Computed values

Formula	Case	Functional	Remark	Result
clean Pt(111)	Cl atom (in Cl2MoO; bonded to Mo; one of 2 alike) of the adsorbed product of the step MoO2Cl2 → MoOCl2* + O*, adsorbed at an areal density of 0.94/nm²	r2SCAN ΔSCF on r2SCAN+rVV10 geometries	not checked against measurements; the program warned about the relaxation's electronic state; the product may have lower forms	Cl 2p3/2 core-level shift (CLS) from Cl bound to Mo in gas-phase MoO$_{2}$Cl$_{2}$ after conversion to the vacuum scale by adding the adsorbate-free surface's work function -2.87 eV; initial-state contribution to the Cl 2p3/2 core-level shift relative to Cl bonded to Mo in gas-phase MoO$_{2}$Cl$_{2}$, with the work function of the adsorbate-free surface added -0.02 eV; Cl 2p3/2 final-state shift (screening part only) vs. Mo-bonded Cl in MoO$_{2}$Cl$_{2}$(g), after adding the adsorbate-free surface work function -2.85 eV
single N-for-Ni substitution 1.6 Å under the mixed Ni–Si termination of NiSi(010)	nitrogen atom shifts off its nominal site on relaxing, crystal axes b < a < c	rev-vdW-DF2	-	h_N above the clean-surface top atomic plane 0.37 Å; off-centre displacement of the nitrogen atom 2.02 Å; nearest-neighbor N–Si distance 1.72 Å; nearest-neighbor N–Ni distance 1.98 Å; q$_{Bader}$(N) -1.89 e; largest atomic displacement in the host lattice 0.23 Å
reaction Ti(N(CH3)2)2Cl2(g) + 11/3 Al(C2H5)3(g) → Al3Ti(s) + 2/3 AlCl3(g) + 2 CH3NCH2(g) + 11 C2H4(g) + 13/2 H2(g)	-	RPBE//rev-vdW-DF2	this method missed its lab check, putting depositions too far uphill	reaction energy without zero-point or thermal corrections 10.60 eV; reaction free energy ΔG(T = 200 °C, p$_{i}$ = 1 bar for each gas) -0.77 eV; reaction free energy ΔG(T = 300 °C, p$_{i}$ = 1 bar for each gas) -2.74 eV; reaction free energy ΔG(T = 400 °C, p$_{i}$ = 1 bar for each gas) -4.70 eV
bare TiSi$_{2}$ (001) substrate (C54 phase)	surface Si atom (bonded to 2 Si and 4 Ti, and to C of the adsorbate; level with the adsorbate-free surface's top heavy atom) beside intact adsorbed CF3COOH, adsorbed at an areal density of 0.64/nm²	PBEsol ΔSCF on r2SCAN+rVV10 geometries	its lab check passed, but had no case like this; the thin slab distorts; the surface is metastable, as it has a lower form	binding energy of the Si 2p3/2 photoemission line (zero at the Fermi level, calibrated using one measured line) 99.53 eV; silicon 2p3/2 core-electron binding energy shift (ΔCEBE) from the same level in the substrate 0.37 eV